Simulation summary

| Compound | Space group | Case | Functional | Remark | Result |
|---|---|---|---|---|---|
| MgScCrS4 | Imma | - | Boltzmann equation in r2SCAN | without scattering by spins | κph anisotropy ratio (max/min, 300 K, r2SCAN-BTE) 1.07; lowest directional κL at 300 K (r2SCAN, phonon BTE) 13.09 W/m-K; avg. lattice thermal conductivity (LTC) at 300 K with the r2SCAN meta-GGA 13.42 W/m-K |
| TiTeS | P3m1 | - | r2SCAN+D4 | - | formation enthalpy -1.19 eV per atom |
| Co7Ir | Fm-3m | (111) surface | r²SCAN | - | surface energy σ 2.29 J/m² |
| LiRuIn2 | Fm-3m | - | r²SCAN | - | middle principal plasma frequency normalised by the highest 1; solar-weighted absorptance of a planar surface 36 %; light transmittance τv of a layer of thickness 10 nm under daylight illumination 35 %; localized surface plasmon resonance quality factor −ε1/ε2 at 532 nm 0.304; reflectivity R(λ = 532 nm) 51 %; difference in reflectivity between polarization directions at a wavelength of 532 nm 0 points |
| YAg | Pm-3m | - | linear response in r2SCAN | - | λep 0.35 |
| LaPdIn5 | P4/mmm | (113) face | r2SCAN+rVV10 | - | surface energy σ 0.98 J/m² |
| Fe2CoAl | P4/nmm | - | r²SCAN | - | shear modulus 84 GPa; E-modulus 216 GPa |
| Ti4SiC2 | Cmcm | wavelength: 633, thickness: 10 | r2SCAN, for the best-conducting or the mean polarisation | above a zero of ε1 at 0.71 eV that is too damped to count | first plasmon energy Ep (best-conducting or mean polarisation) 18.34 eV |
| ZrCuSn2 | P4/nmm | wavelength: 633, thickness: 10 | r2SCAN, for the best-conducting or the mean polarisation | above a zero of ε1 at 1.02 eV that is too damped to count | first plasmon energy Ep (best-conducting or mean polarisation) 15.19 eV |
| MnVO4 | Imma | - | Boltzmann equation in r2SCAN | without scattering by spins | κph anisotropy ratio (max/min, 300 K, r2SCAN-BTE) 3.71; lowest directional κL at 300 K (r2SCAN, phonon BTE) 4.99 W/m-K; avg. lattice thermal conductivity (LTC) at 300 K with the r2SCAN meta-GGA 12.89 W/m-K |
| kesterite Cu2ZnGeS4 | - | - | r2SCANh | - | net magnetization 0.00 μ_B/atom |
| Zn2SeS | R3m | (01-18) surface | r²SCAN | - | surface energy σ 0.47 J/m² |
| Ti5Si4 | P4_12_12 | - | r²SCAN | - | compression modulus 151 GPa |
| CsPt2Se3 | R-3m | - | HSE06 | - | computed direct band gap 1.77 eV |
| Ti3Co4Cu | R-3m | (10-11) face | r²SCAN | - | work function φ 4.09 eV |
| Sc3GaO6 | R-3 | - | G0W0 from r2SCAN | - | hole Fermi-surface complexity factor from one-shot GW 5.0; single-shot GW effective mass of holes in the lightest direction 3.74 m₀; G0W0 hole effective mass along the heaviest direction 7.30 m₀; assured Nv*K* for holes from single-shot GW 5.0; assured G0W0 hole DOS effective mass 9.84 m₀ |
| ZnTi3N2 | P6_3/mmc | - | anisotropic Eliashberg theory in r2SCAN | - | anisotropic Migdal–Eliashberg critical temperature Tc (r²SCAN, SOC-corrected where applicable) 1.4 K |
| ordered InAs0.5P0.5 | P-4m2 | - | HSE06 | - | εs 13.3 |
| ZnGeO3 | Pnma | - | HSE06 | - | computed VBM–CBM gap 4.06 eV |
| BaIn4Se7 | Pmn21 | - | HSE06 | - | computed VBM–CBM gap 2.07 eV |
| ZrGe2O6 | P-31m | - | HSE06 with spin-orbit coupling where it matters, at 300 K | - | density of states effective mass for electrons mde with the HSE06 hybrid functional 3.68 m₀ |
| Sc4Ag3Ga | P4/mmm | - | PBEsol | - | shear modulus 35 GPa; E-modulus 93 GPa |
| SrCo2Ga3 | Cmcm | (100) surface | r²SCAN | - | work function φ 2.77 eV |
| HfWSi | P-62m | - | r²SCAN | - | middle principal plasma frequency normalised by the highest 0.59; solar-weighted absorptance of a planar surface 49 %; light transmittance τv of a layer of thickness 200 nm under daylight illumination 0.00 %; localized surface plasmon resonance quality factor −ε1/ε2 at 555 nm 0.00; reflectivity R(λ = 555 nm) 47 %; difference in reflectivity between polarization directions at a wavelength of 555 nm 6 points |